Computed values

Compound; Symmetry; Method; Remark; Result
C18H24CuN12O10V2; P-1, no. 2; r²SCAN+rVV10; -; Cu atomic magnetic moment μ(Cu) 0.67 μB
SrLaAgTe3; Cmcm; r²SCAN+rVV10; elastically unstable; "44 component of the elastic stiffness tensor in Voigt notation -1.7 GPa; 55 component of the elastic stiffness tensor in Voigt notation 21.1 GPa; 66 component of the elastic stiffness tensor in Voigt notation 27.6 GPa"
K2CdZr3S8; R3m; r²SCAN+rVV10; -; "distance to the convex hull 18 meV per atom; cohesive energy Ec 4.88 eV atom⁻¹; theoretical density 3.13 g/cm3"
Sn4Rh3NiLa2; P-4m2, no. 115; r2SCAN meta-GGA; -; "lightness (L*) 75; redness (a*) -4; CIELAB yellow-blue coordinate b* 8; CIELAB chroma C* 9"